formula & space group & functional & result \\
\hline
Na3Ce2TiSe6 & C2/m & r²SCAN+rVV10 & electron density of states mass 1.5 m_e; effective density of conduction states at 300 K 4.7e+19 per cm³; distance to the next conduction band of its spin 0.08 eV; distance to the conduction bottom of the other spin 0.44 eV; hole mass 50 m_e; hole density of states mass 14 m_e \\
C6H20Cl4N4 & C2/m & r²SCAN+rVV10 & electron density of states mass 4.3 m_e; effective density of conduction states at 300 K 2.3e+20 per cm³; distance to the next conduction band 1.33 eV; hole mass 6.2 m_e; hole density of states mass 12 m_e; effective density of valence states at 300 K 9.8e+20 per cm³ \\
Li5InO4 & P2/m & DFT (r2SCAN) & electron density of states mass 0.54 m_e; effective density of conduction states at 300 K 9.9e+18 per cm³; distance to the next conduction band 3.42 eV; hole mass 2.1 m_e; hole density of states mass 3.0 m_e; effective density of valence states at 300 K 1.3e+20 per cm³ \\
NaLi3Pb2O6 & C2/m & DFT (r2SCAN) & electron density of states mass 0.38 m_e; effective density of conduction states at 300 K 6e+18 per cm³; distance to the next conduction band 2.44 eV; hole mass 3.0 m_e; hole density of states mass 7.8 m_e; effective density of valence states at 300 K 5.5e+20 per cm³ \\
RbPoS3 & P-1 & r²SCAN+rVV10 & electron density of states mass 1.2 m_e; effective density of conduction states at 300 K 3.2e+19 per cm³; distance to the next conduction band 0.87 eV; hole mass 5.2 m_e; hole density of states mass 8.9 m_e; effective density of valence states at 300 K 6.7e+20 per cm³ \\
Ge2Se3S & Cm & r²SCAN+rVV10 & electron density of states mass 0.52 m_e; effective density of conduction states at 300 K 9.5e+18 per cm³; distance to the next conduction band 1.97 eV; hole mass 1.8 m_e; hole density of states mass 2.8 m_e; effective density of valence states at 300 K 1.2e+20 per cm³ \\
Cs2TiO(P2O7) & P212121 & DFT (r2SCAN) & electron density of states mass 8.1 m_e; effective density of conduction states at 300 K 5.8e+20 per cm³; distance to the next conduction band 0.00 eV; hole mass 20 m_e; hole density of states mass 13 m_e; effective density of valence states at 300 K 1.2e+21 per cm³ \\
FrBaNbS4 & P21/m & r²SCAN+rVV10 & electron density of states mass 4.2 m_e; effective density of conduction states at 300 K 2.1e+20 per cm³; distance to the next conduction band 0.00 eV; hole mass 1.6 m_e; hole density of states mass 2.8 m_e; effective density of valence states at 300 K 1.2e+20 per cm³ \\
K2PtH4 & P42/mnm & DFT (r2SCAN) & electron density of states mass 1.9 m_e; effective density of conduction states at 300 K 6.6e+19 per cm³; distance to the next conduction band 0.24 eV; hole mass 25 m_e; hole density of states mass 26 m_e; effective density of valence states at 300 K 3.3e+21 per cm³ \\
Sr2ICl3 & Amm2 & r²SCAN+rVV10 & electron density of states mass 0.44 m_e; effective density of conduction states at 300 K 7.4e+18 per cm³; distance to the next conduction band 0.29 eV; hole mass 3.4 m_e; hole density of states mass 3.4 m_e; effective density of valence states at 300 K 1.6e+20 per cm³ \\
Rb2KTlCl6 & P21/c & r²SCAN+rVV10 & electron density of states mass 1.2 m_e; effective density of conduction states at 300 K 3.3e+19 per cm³; distance to the next conduction band 0.11 eV; hole mass 11 m_e; hole density of states mass 14 m_e; effective density of valence states at 300 K 1.3e+21 per cm³ \\
CuInZrS3 & P21/m & DFT (r2SCAN) & electron density of states mass 1.7 m_e; effective density of conduction states at 300 K 5.6e+19 per cm³; distance to the next conduction band 0.24 eV; hole mass 1.4 m_e; hole density of states mass 1.8 m_e; effective density of valence states at 300 K 6e+19 per cm³ \\
LaCrGeO5 & Pbam & r²SCAN+U & electron density of states mass 1.3 m_e; effective density of conduction states at 300 K 3.6e+19 per cm³; distance to the next conduction band of its spin 0.21 eV; hole mass 5.6 m_e; hole density of states mass 6.2 m_e; effective density of valence states at 300 K 3.8e+20 per cm³ \\
C13H14N2O4 & P21 & r²SCAN+rVV10 & electron density of states mass 9.7 m_e; effective density of conduction states at 300 K 7.5e+20 per cm³; distance to the next conduction band 0.00 eV; hole mass 3.6 m_e; hole density of states mass 3.7 m_e; effective density of valence states at 300 K 1.8e+20 per cm³ \\
Ca3GaAs3 & P63/m & r²SCAN+rVV10 & electron density of states mass 7.3 m_e; effective density of conduction states at 300 K 4.9e+20 per cm³; distance to the next conduction band 0.00 eV; hole mass 0.97 m_e; hole density of states mass 3.9 m_e; effective density of valence states at 300 K 1.9e+20 per cm³ \\
Tl3DySc2S6 & C2/m & DFT (r2SCAN) & electron density of states mass 1.4 m_e; effective density of conduction states at 300 K 4.2e+19 per cm³; distance to the next conduction band 0.21 eV; hole mass 0.37 m_e; hole density of states mass 0.45 m_e; effective density of valence states at 300 K 7.6e+18 per cm³ \\
LuSnSbO6 & P312 & DFT (r2SCAN) & electron density of states mass 0.35 m_e; effective density of conduction states at 300 K 5.2e+18 per cm³; distance to the next conduction band 3.26 eV; hole mass 5.0 m_e; hole density of states mass 18 m_e; effective density of valence states at 300 K 1.9e+21 per cm³ \\
GaPO2S2 & P1 & DFT (r2SCAN) & electron density of states mass 2.0 m_e; effective density of conduction states at 300 K 7.3e+19 per cm³; distance to the next conduction band 0.88 eV; hole mass 1.4 m_e; hole density of states mass 1.5 m_e; effective density of valence states at 300 K 4.7e+19 per cm³ \\
ZnGaAlSe4 & I-4 & DFT (r2SCAN) & electron density of states mass 0.20 m_e; effective density of conduction states at 300 K 2.2e+18 per cm³; distance to the next conduction band 0.79 eV; hole mass 0.70 m_e; hole density of states mass 2.5 m_e; effective density of valence states at 300 K 9.9e+19 per cm³ \\
La9In5S21 & R3 & DFT (r2SCAN) & electron density of states mass 3.6 m_e; effective density of conduction states at 300 K 1.7e+20 per cm³; distance to the next conduction band 0.03 eV; hole mass 1.1 m_e; hole density of states mass 1.4 m_e; effective density of valence states at 300 K 4.1e+19 per cm³ \\
C4H6Cl2N2OV & P-1 & r²SCAN+rVV10 & electron density of states mass 11 m_e; effective density of conduction states at 300 K 8.9e+20 per cm³; distance to the next conduction band of its spin 0.00 eV; distance to the conduction bottom of the other spin 0.10 eV; hole mass 14 m_e; hole density of states mass 9.9 m_e \\
Rb3Mo2Br9 & P63/mmc & r²SCAN+U+rVV10 & electron density of states mass 3.2 m_e; effective density of conduction states at 300 K 1.5e+20 per cm³; distance to the next conduction band of its spin 0.00 eV; hole mass 5.0 m_e; hole density of states mass 7.0 m_e; effective density of valence states at 300 K 4.6e+20 per cm³ \\
In2UCl4F2 & C2/m & r²SCAN+rVV10 & electron density of states mass 13 m_e; effective density of conduction states at 300 K 1.2e+21 per cm³; distance to the next conduction band of its spin 0.00 eV; distance to the conduction bottom of the other spin 0.56 eV; hole mass 29 m_e; hole density of states mass 8.2 m_e \\
SrICl & P21/m & r²SCAN+rVV10 & electron density of states mass 1.8 m_e; effective density of conduction states at 300 K 6e+19 per cm³; distance to the next conduction band 0.06 eV; hole mass 1.6 m_e; hole density of states mass 2.3 m_e; effective density of valence states at 300 K 8.7e+19 per cm³ \\
Sr3B2Se6 & C2/c & r²SCAN+rVV10 & electron density of states mass 3.1 m_e; effective density of conduction states at 300 K 1.4e+20 per cm³; distance to the next conduction band 0.00 eV; hole mass 1.3 m_e; hole density of states mass 3.4 m_e; effective density of valence states at 300 K 1.6e+20 per cm³ \\
K2ZnGeS4 & I-4 & r²SCAN+rVV10 & electron density of states mass 0.45 m_e; effective density of conduction states at 300 K 7.7e+18 per cm³; distance to the next conduction band 1.30 eV; hole mass 1.0 m_e; hole density of states mass 1.0 m_e; effective density of valence states at 300 K 2.6e+19 per cm³ \\
KCaVCl6 & P-31c & r²SCAN+U+rVV10 & electron density of states mass 4.5 m_e; effective density of conduction states at 300 K 2.4e+20 per cm³; distance to the next conduction band of its spin 0.00 eV; distance to the conduction bottom of the other spin 1.22 eV; hole mass 13 m_e; hole density of states mass 9.0 m_e \\
NaCoScCl6 & P-31c & r²SCAN+U & electron density of states mass 19 m_e; effective density of conduction states at 300 K 2.2e+21 per cm³; distance to the next conduction band of its spin 0.00 eV; distance to the conduction bottom of the other spin 0.65 eV; hole mass 7.1 m_e; hole density of states mass 11 m_e \\
FeSnF6 & C2/m & r²SCAN+U & electron density of states mass 0.59 m_e; effective density of conduction states at 300 K 1.1e+19 per cm³; distance to the next conduction band of its spin 1.06 eV; hole mass 40 m_e; hole density of states mass 18 m_e; effective density of valence states at 300 K 1.8e+21 per cm³ \\
ScAsSe & Pnma & DFT (r2SCAN) & electron density of states mass 0.50 m_e; effective density of conduction states at 300 K 8.9e+18 per cm³; distance to the next conduction band 0.63 eV; hole mass 0.40 m_e; hole density of states mass 1.0 m_e; effective density of valence states at 300 K 2.5e+19 per cm³ \\
Te2O3F3 & R-3 & r²SCAN+rVV10 & electron density of states mass 2.1 m_e; effective density of conduction states at 300 K 7.7e+19 per cm³; distance to the next conduction band 0.00 eV; hole mass 17 m_e; hole density of states mass 17 m_e; effective density of valence states at 300 K 1.7e+21 per cm³ \\
NaAu(SO4)2 & P21/c & DFT (r2SCAN) & electron density of states mass 25 m_e; effective density of conduction states at 300 K 3.1e+21 per cm³; distance to the next conduction band 0.00 eV; hole mass 6.4 m_e; hole density of states mass 5.7 m_e; effective density of valence states at 300 K 3.4e+20 per cm³ \\